Computed values

non-polar orthorhombic HfO2 (space group Pbcn) doped with 6.25 cat.% Si, clamped to the polar phase's (001) plane at -3% biaxial strain, in its own lowest orientation, one quasi-random Hf30Si2O64 cell
functional: r²SCAN+rVV10
volume per cation site: 35.00 Å³
mean in-plane stress (positive if tensile): -2.3 GPa

antipolar orthorhombic (Pbca) ZrO2 doped with 3.12 cat.% Sr, charge-compensated by oxygen vacancies on 1.56% of the O sites, stress-free, one quasi-random Zr31SrO63 cell
functional: r²SCAN+rVV10
volume per cation site: 33.94 Å³

w-GaN:B with B at 4.17% of cation sites, (0001) film at +2% biaxial strain, one quasi-random Ga46B2N48 cell
functional: r²SCAN+rVV10
volume per cation site: 22.74 Å³
c/a ratio: 1.582
mean internal parameter u: 0.3811
mean in-plane stress (positive if tensile): 8.5 GPa

anion-doped polar o-Hf0.5Zr0.5O2 with 6.25% of the anion sites occupied by N and 3.12% of the O sites vacant as charge compensation, stress-free, one quasi-random Hf16Zr16O58N4 cell, lowest unconstrained path found for polarization reversal in 32 formula units
functional: r²SCAN+rVV10
volume per cation site (at the transition state): 33.75 Å³
computed band gap (at the transition state): 3.32 eV

(Sc,Ta)-codoped HfO2 in the non-polar Pbcn phase, with Sc on 12.5% and Ta on 12.5% of cation sites, stress-free, one quasi-random Hf24Sc4Ta4O64 cell
functional: r²SCAN+rVV10
volume per cation site: 36.03 Å³

Pca2₁ HfO2 with an uncompensated oxygen-vacancy concentration of 3.12% of the O sublattice, (001) film at 0% biaxial strain, Hf32O62 cell, uniform polarization reversal through the tetragonal structure
functional: r²SCAN+rVV10
volume per cation site (at the transition state): 33.10 Å³
computed band gap (at the transition state): 1.72 eV

Pca2₁ HfO2 with 6.25% Sc on cation sites and 3.12% F on anion sites, stress-free, one quasi-random Hf30Sc2O62F2 cell, uniform polarization reversal through the tetragonal structure
functional: r²SCAN+rVV10
volume per cation site (at the transition state): 33.12 Å³
computed band gap (at the transition state): 5.17 eV

Al–Ce co-doped polar o-phase HfO2 (Pca2_1) with Al on 6.25% and Ce on 3.12% of cation sites, compensated by vacancies on 1.56% of O sites, stress-free, one quasi-random Hf29Al2CeO63 cell
functional: r²SCAN+rVV10
volume per cation site: 32.98 Å³
mean polar displacement of the anions from their fluorite sites: 0.249 Å

polar orthorhombic HfO2 with Sn substituting for 3.12% of the cations, stress-free, one quasi-random Hf31SnO64 cell, lowest unconstrained path found for polarization reversal in 32 formula units
functional: r²SCAN+rVV10
volume per cation site (at the transition state): 32.84 Å³
computed band gap (at the transition state): 4.61 eV

antipolar Pbca ZrO2 co-doped with 6.25% Gd on the cation sublattice and 3.12% F on the anion sublattice, stress-free, one quasi-random Zr30Gd2O62F2 cell
functional: r²SCAN+rVV10
volume per cation site: 34.13 Å³

charge-compensated Er-doped tetragonal HfO2 (P42/nmc) with Er on 18.8% of cation sites and vacancies on 4.69% of O sites, stress-free, one quasi-random Hf26Er6O61 cell
functional: r²SCAN+rVV10
remark: the tetragonal cell is distorted, and is tetragonal only on average; nearer to cubic than to tetragonal
volume per cation site: 33.45 Å³

Pca2₁ ZrO2 with 6.25% Y on cation sites, compensated by vacancies on 1.56% of O sites, (001) film at -2% biaxial strain, one quasi-random Zr30Y2O63 cell
functional: r²SCAN+rVV10
volume per cation site: 33.35 Å³
mean polar displacement of the anions from their fluorite sites: 0.283 Å
mean in-plane stress (positive if tensile): -9.4 GPa

wurtzite GaN with Ca on 12.5% of the cation sites and Si on 12.5% of the cation sites, stress-free, one quasi-random Ga36Ca6Si6N48 cell
functional: r²SCAN+rVV10
volume per cation site: 23.36 Å³
c/a ratio: 1.616
mean internal parameter u: 0.3789

polar orthorhombic (Pca21) Hf0.5Zr0.5O2 with Ce on 6.25% of the cation sites, clamped to the polar phase's (111) plane at 0% biaxial strain, in its own lowest orientation, one quasi-random Hf15Zr15Ce2O64 cell
functional: r²SCAN+rVV10
volume per cation site: 34.02 Å³
mean in-plane stress (positive if tensile): 0.3 GPa

Pca2₁ ZrO2 with 3.12% Mg on cation sites, compensated by vacancies on 1.56% of O sites, (111) film at +2% biaxial strain, one quasi-random Zr31MgO63 cell, lowest unconstrained path found for polarization reversal in 32 formula units
functional: r²SCAN+rVV10
volume per cation site (at the transition state): 34.33 Å³
computed band gap (at the transition state): 4.39 eV

Pca2₁ HfO2 with 6.25% Sc on cation sites, compensated by vacancies on 1.56% of O sites, (001) film at +2% biaxial strain, one quasi-random Hf30Sc2O63 cell
functional: r²SCAN+rVV10
volume per cation site: 34.09 Å³
mean polar displacement of the anions from their fluorite sites: 0.254 Å
mean in-plane stress (positive if tensile): 8.6 GPa

w-GaN:Y with Y at 33.3% of cation sites, (0001) film at -1% biaxial strain, one quasi-random Ga32Y16N48 cell
functional: r²SCAN+rVV10
volume per cation site: 26.24 Å³
c/a ratio: 1.592
mean internal parameter u: 0.3849
mean in-plane stress (positive if tensile): -2.3 GPa

magnesium- and zirconium-codoped wurtzite AlN, with 25% and 25% of cation sites occupied, respectively, stress-free, one quasi-random Al24Mg12Zr12N48 cell, uniform polarization reversal through the layered hexagonal structure
functional: r²SCAN+rVV10
volume per cation site (at the transition state): 23.13 Å³
c/a ratio (at the transition state): 1.283
computed band gap (at the transition state): 1.33 eV

Zr:HfO2 in the antipolar Pbca phase, 75 cation% Zr, stress-free, one quasi-random Zr24Hf8O64 cell
functional: r²SCAN+rVV10
volume per cation site: 33.45 Å³

La-substituted m-phase HfO2 (P21/c) with a La cation fraction of 6.25% and a compensating O-vacancy fraction of 1.56%, clamped to the polar phase's (111) plane at +1% biaxial strain, in its own lowest orientation, one quasi-random Hf30La2O63 cell
functional: r²SCAN+rVV10
volume per cation site: 33.38 Å³
mean in-plane stress (positive if tensile): -5.1 GPa

charge-compensated Bi-doped tetragonal ZrO2 (P42/nmc) with Bi on 12.5% of cation sites and vacancies on 3.12% of O sites, stress-free, one quasi-random Zr28Bi4O62 cell
functional: r²SCAN+rVV10
volume per cation site: 34.49 Å³

Pca2₁ ZrO2 with 9.38% Be on cation sites, compensated by vacancies on 4.69% of O sites, stress-free, one quasi-random Zr29Be3O61 cell
functional: r²SCAN+rVV10
remark: a more distorted form of the stress-free polar phase is lower
volume per cation site: 33.79 Å³
mean polar displacement of the anions from their fluorite sites: 0.184 Å

Si-doped, O-deficient polar orthorhombic Pca2_1 HfO2 with Si on 3.12% of cation sites and uncompensated vacancies on 1.56% of O sites, stress-free, one quasi-random Hf31SiO63 cell
functional: r²SCAN+rVV10
volume per cation site: 32.81 Å³
mean polar displacement of the anions from their fluorite sites: 0.274 Å

Pca2₁ HfO2 with 3.12% Mn on cation sites, compensated by vacancies on 1.56% of O sites, stress-free, one quasi-random Hf31MnO63 cell, uniform polarization reversal through the tetragonal structure
functional: r²SCAN+rVV10
volume per cation site (at the transition state): 33.16 Å³
computed band gap (at the transition state): 2.54 eV

antipolar orthorhombic Hf0.5Zr0.5O2 (Pbca) with 6.25 cat.% La, 6.25 cat.% Sc and charge-compensating oxygen vacancies (3.12% of O sites), stress-free, one quasi-random Hf14Zr14La2Sc2O62 cell
functional: r²SCAN+rVV10
volume per cation site: 33.84 Å³

polar orthorhombic ZrO2 (space group Pca2_1) with 6.25% of the cations replaced by Y and 6.25% by Nb, clamped to the polar phase's (001) plane at -2% biaxial strain, in its own lowest orientation, one quasi-random Zr28Y2Nb2O64 cell
functional: r²SCAN+rVV10
volume per cation site: 33.99 Å³
mean in-plane stress (positive if tensile): -0.7 GPa

polar orthorhombic HfO2 (space group Pca2_1) with 12.5% of the cations replaced by La and 12.5% by Ta, stress-free, one quasi-random Hf24La4Ta4O64 cell, lowest unconstrained path found for polarization reversal in 32 formula units
functional: r²SCAN+rVV10
remark: the polar phase is strongly distorted; the saddle is unconfirmed
volume per cation site (at the transition state): 35.39 Å³
computed band gap (at the transition state): 4.33 eV

zb-GaN:Zn,Hf with Zn on 8.33% and Hf on 8.33% of cation sites, stress-free, one quasi-random Ga40Zn4Hf4N48 cell
functional: r²SCAN+rVV10
volume per cation site: 23.30 Å³

calcium- and zirconium-codoped wurtzite GaN, with 25% and 25% of cation sites occupied, respectively, stress-free, one quasi-random Ga24Ca12Zr12N48 cell, uniform polarization reversal through the layered hexagonal structure
functional: r²SCAN+rVV10
volume per cation site (at the transition state): 26.53 Å³
c/a ratio (at the transition state): 1.305
computed band gap (at the transition state): 1.49 eV

Sc-substituted m-phase Hf0.5Zr0.5O2 (P21/c) with a Sc cation fraction of 6.25% and a compensating O-vacancy fraction of 1.56%, clamped to the polar phase's (111) plane at +1% biaxial strain, in its own lowest orientation, one quasi-random Hf15Zr15Sc2O63 cell
functional: r²SCAN+rVV10
volume per cation site: 33.10 Å³
mean in-plane stress (positive if tensile): -5.4 GPa

Si:ZrO2 in the antipolar Pbca phase, 9.38 cation% Si, stress-free, one quasi-random Zr29Si3O64 cell
functional: r²SCAN+rVV10
volume per cation site: 33.15 Å³

Zr-doped o-HfO2 (Pca2₁) at 25% of the cation sites, with the dopants layered in successive adjacent cation planes perpendicular to b, stress-free, Hf24Zr8O64 cell
functional: r²SCAN+rVV10
volume per cation site: 33.29 Å³
mean polar displacement of the anions from their fluorite sites: 0.287 Å